Calculated properties

formula  space group  functional  main component V_zz of the EFG tensor at Sr [×10²¹ V/m²]  (V_xx − V_yy)/V_zz at the Sr site  magnitude of the Sr quadrupole coupling constant [MHz]  position of the highest-frequency peak in the strontium NQR spectrum [MHz]  main component V_zz of the EFG tensor at Pd [×10²¹ V/m²]  (V_xx − V_yy)/V_zz at the Pd site
Sr2Rh4PdSn3  P-4m2  r2SCAN  1.40  0.73  10.3  1.65  0.09  0.00